orthorhombic YLu2NbO7 (space group Cmcm) was studied in DFT-r2SCAN, where its formation energy equals -3.65 eV per atom.